First-principles data

Calculations on Se at the S position (4-fold site) in magnesium disulfate [P$\bar{1}$, No. 2] (1 out of 8) with HSE yield a substitution energy of 3.41 eV.
With optB86b-vdW, we obtain for Pt at the Cu position (site 3 of 3) in NiCu$_{2}$Zn$_{3}$ [P$\bar{3}$m1, No. 164] (1 out of 12) (remark: doubtful: it includes the strain energy of another functional's geometry) a substitution energy of -0.80 eV.
Calculations on Si at the Pd position in B2 PdCu (1 out of 16) with GGA-PBEsol yield a substitution energy of -0.91 eV.
With GGA-PBEsol, we obtain for Nb at the Hf position in Hf$_{2}$InN [P6$_{3}$/mmc, No. 194] (1 out of 16) (remark: doubtful) a substitution energy of 0.79 eV.
With r²SCAN, we obtain for Ga substituting for In (next to 4 Au, 3 Sb and 3 Sn) in Au4In3SnSb4 [Cm] (1 in 9) a substitution energy of 0.23 eV.
With optB88-vdW, we obtain for S substituting for Te (site 2 of 4) in WMo2Se2Te4 [P3m1] (1 in 28) (remark: doubtful: it includes the strain energy of another functional's geometry) a substitution energy of -1.27 eV.
Calculations on Ge substituting for O (site 1 of 4) in CaAl4O7 [C2/c] (1 in 28) with rMS-RPBEl (remark: doubtful: it includes the strain energy of another functional's geometry) yield a substitution energy of 8.59 eV.
With r²SCAN, we obtain for Cl substituting for Te (site 2 of 7) in W4STe7 [Cm] (1 in 14) (remark: doubtful: it includes the strain energy of another functional's geometry) a substitution energy of 0.28 eV.
With LDA, we obtain for As at the S position (site 2 of 4) in SnBi$_{4}$S$_{7}$ [P$\bar{3}$m1, No. 164] (1 out of 21) (remark: doubtful: it includes the strain energy of another functional's geometry) a substitution energy of 1.19 eV.
Calculations on Ba at the Rb position in RbCuC$_{2}$ [P4$_{2}$/mmc, No. 131] (1 out of 8) with MACE-MPA-0 (machine-learned potential) yield a substitution energy of -0.59 eV.
With r²SCAN, we obtain for Al at the Cu position in beta-CuCNS [P6$_{3}$mc, No. 186] (1 out of 18) (remark: doubtful) a substitution energy of 2.41 eV.
Calculations on Mg substituting for Ag in Ag2GeSTe2 [Cm] (1 in 12) with GGA-PBEsol yield a substitution energy of -1.54 eV.